First-principles data

Co2GaGe2 in P-3m1 was studied in DFT-PBEsol, where its electronic DOS in a window of about ±0.2 eV centered on the Fermi energy equals 0.339 states/eV per atom, its polycrystalline shear modulus in the Voigt-Reuss-Hill approximation equals 65.66 GPa, its E_VRH equals 172.6 GPa, its elastic tensor component C11 equals 221.9 GPa, its elastic tensor component C12 equals 99.39 GPa and its elastic tensor component C13 equals 109.2 GPa.

an In4SbSe3(100) slab in No. 139 (11.8 Å thick film) was studied in DFT-HSE06, where its electronic DOS in a window of about ±0.2 eV centered on the Fermi energy equals 0.285 states/eV per atom.

A (001) film of Mo2Nb6Hf (film thickness ~9 Å, plane indexed on the ordered lattice, Ti replacing the outermost Nb atoms) was studied in DFT (LDA), where its electronic DOS in a window of about ±0.2 eV centered on the Fermi energy equals 0.980 states/eV per atom.

The (10-11) surface of Au7Ag6 in R-3m (9.3 Å film) was studied in DFT-r2SCAN (remark: doubtful: the k-mesh, or the interpolation on it, may be too coarse), where its electronic DOS in a window of about ±0.2 eV centered on the Fermi energy equals 0.243 states/eV per atom.